Simulation summary

Formula  Symmetry  System  experiment  Theory  Remark  Result
cubic barium titanate  -  -  Young's modulus = 120 GPa (cubic, ceramic, above Tc); BaTiO3 (P4mm): shear modulus = 37 GPa (298 K), Poisson's ratio = 0.34 (296 K), longitudinal speed of sound = 5.5 km/s (sample density 5.6 g/cm3), transverse speed of sound = 3.03 km/s (293 K, sample density 5.5 g/cm3)  r2SCAN  -  polycrystalline shear modulus in the Voigt-Reuss-Hill approximation 118.9 GPa; E_VRH 292.6 GPa; VRH Poisson's ratio 0.230; polycrystalline longitudinal sound velocity 7.472 km s⁻¹; transverse wave speed c_T in a polycrystalline solid 4.423 km s⁻¹; θ_D from elastic constants 624.5 K
W2Re (001)  No. 69  19.8 Å film  -  LDA  -  avg. NN distance r_NN 2.657 angstrom; height difference between the highest and lowest nuclei in the film 17.45 angstrom; minimum interatomic distance 2.619 angstrom
Sc2InN3  No. 164  -  -  BLYP  -  calculated energy band gap 1.1 eV
ordered Sn0.125Si0.375Ge0.5  No. 215  -  -  PBE  -  polycrystalline shear modulus in the Voigt-Reuss-Hill approximation 46.61 GPa; E_VRH 112.7 GPa; mixing enthalpy with respect to F-43m SnGe and F-43m SiGe 41.22 meV/atom
ordered InTe0.5S0.5 (100)  No. 31  6.3 Å film  -  HSE06  doubtful: the step to a band edge, which was taken from another method's bands, may not hold here  calculated energy band gap 0.7 eV
ordered TaAs0.5P0.5 (010)  No. 44  8.4 Å film  -  optB88-vdW  doubtful: it includes the strain energy of another functional's geometry  γ_surf 2.7 J m⁻²
NbTi3Si4  Pmmm  neutral Si vacancy (site 2 of 2), 32-atom cell  -  LDA  -  average outward movement of the atoms coordinating the defect site -0.029 angstrom; largest atomic shift in the host crystal 0.077 angstrom
CaInAl2As  No. 156  Pb_Al center (4-fold site), 1 in 12  -  PBE  -  density of states N(E) averaged over approximately E_F ± 0.4 eV 0.396 states/eV per atom
Mg4SeTe3  Cm  (010) surface, 9.0 Å film  -  LDA  -  E_vac − E_VBM 6.1 eV
Ru2IrNi2Al5  No. 99  -  -  LDA  doubtful: it includes the strain energy of another functional's geometry  formation energy per atom -0.7 eV/atom
La2CdSnO6  No. 14  -  -  PBEsol  -  wavenumber of the lowest-lying optical phonon at the Brillouin zone centre (negative if imaginary) 23.47 cm⁻¹
ReAg2Cl6  R-3  -  -  HSEsol  doubtful  calculated widest gap in the density of states around E_F 2.255 eV
WMoS2Te2  P3m1  Bi substituting for Te (next to 3 Mo), 1 in 8  -  r2SCAN+rVV10  doubtful: it includes the strain energy of another functional's geometry  substitution energy 1.3 eV
GeBiSbS4  R3m  -  -  rev-vdW-DF2  -  a 3.910 angstrom; cell parameter along the c axis 37.86 angstrom
PdNi  P-6m2  (11-20) surface, 5.3 Å film  -  EAM (force field)  -  γ_surf 1.7 J m⁻²
copper gallium sulfide (CuGaS2)  No. 156  (11-20) slab, 5.6 Å film  -  PBEsol  -  CBM depth below vacuum 4.4 eV